First-principles data

## clean β-Si3N4(0001) surface, etch step CHF3(g) → CHF (on 1 N) + 2 F (each on 1 Si), with the surface's Si-N parted, and Si-N and Si-N formed (CHF3 breaking its C-F bond), 1.50 nm² cell
r2SCAN+rVV10 results
remark: the surface is metastable, as it has a lower form
calculated gap of the thin slab with its surface states (before the step): 2.87 eV
calculated gap of the thin slab with its surface states (at the transition state): 0.43 eV

## bare InAs(110), etch step *In + *AsH2 + HF(g) → *In-F + AsH3(g) (HF turning AsH2 into AsH3; once the site has reacted with 2 HF), 1.57 nm² cell
HSE06-D3(BJ)//r2SCAN+rVV10 results
remark: its k-points omit Γ, so the gap may be too wide
calculated gap of the thin slab with its surface states (before the step): 2.07 eV
highest occupied level of the slab (before the step, relative to vacuum): -5.63 eV
lowest unoccupied level of the slab (before the step, relative to vacuum): -3.56 eV
calculated gap of the thin slab with its surface states (after the step, with any gaseous product gone): 1.98 eV
highest occupied level of the slab (after the step, with any gaseous product gone, relative to vacuum): -5.93 eV
lowest unoccupied level of the slab (after the step, with any gaseous product gone, relative to vacuum): -3.94 eV